HSE06 run on Na2ZrGe2O7 (P-1), (001) surface, ending in NaO over GeO2, from the bulk band edges finished: ionization potential (IP) = 7.94 eV
r2SCAN run on tetragonal YAgSe2 (yttrium silver selenide) (P-421m, #113), (001) facet, terminated by 2 Se over Y, from the bulk band edges finished: ionization potential (IP) = 5.13 eV
r2SCAN run on hexagonal perovskite Ba5Ta4O15, (0001) facet, terminated by Ba over 3 O, from the bulk band edges finished: ionization potential (IP) = 5.12 eV
HSE06 run on orthorhombic CsTmZnTe3 (cesium thulium zinc telluride) (Cmcm, #63), (011) facet, terminated by Zn over Te, from the bulk band edges (remark: 4f levels left out) finished: ionization potential (IP) = 5.08 eV
HSE06 run on chalcopyrite BeGeP2, (001) facet, terminated by half a layer of P over BeGe, from the bulk band edges finished: ionization potential (IP) = 5.98 eV
r2SCAN+rVV10 run on monoclinic Rb3BAs2 (C2/c, #15), (11-1) facet, terminated by Rb over As, from the bulk band edges finished: ionization potential (IP) = 3.02 eV
r2SCAN+U run on CuCrO2 (P63/mmc), (11-20) surface, ending in CuCrO2 over CuCrO2, from the bulk band edges finished: ionization potential (IP) = 4.74 eV
HSE06 run on ZnGeAsP (Cc), (110) surface, ending in half a plane of As over Zn, from the bulk band edges finished: ionization potential (IP) = 4.96 eV
HSE06 run on trigonal CaAs2O6 (P-31m, #162), (0001) facet, terminated by half a layer of Ca over 3 O, from the bulk band edges finished: ionization potential (IP) = 5.72 eV
HSE06 run on MgHgS2 (R3m), (01-18) surface, ending in MgHgS2 over MgHgS2, from the bulk band edges finished: ionization potential (IP) = 6.42 eV
HSE06 run on monoclinic Ca4Ta2O9 (calcium tantalum oxide) (P21/c, #14), (10-2) facet, terminated by Ca2O over O, from the bulk band edges finished: ionization potential (IP) = 5.93 eV
HSE06 run on NH4LiSO4 (Pna21), (110) surface, ending in O over 2 H, from the bulk band edges finished: ionization potential (IP) = 7.68 eV